clean Cu(100) surface, surface Cu atom (bonded to 12 Cu; 1.7 Å below the surface's top heavy atom; one of 16 alike) by r2SCAN ΔSCF on r2SCAN+rVV10 geometries → Cu 2p3/2 core-electron binding energy (CEBE) from E_F on a scale anchored to one measured line 932.76 eV, ΔBE(Cu 2p3/2) vs. the substrate peak -0.04 eV, Cu 2p3/2 core-level shift excluding final-state screening, relative to the same line of the substrate -0.04 eV, screening component of the substrate-referenced copper 2p3/2 binding-energy shift 0.00 eV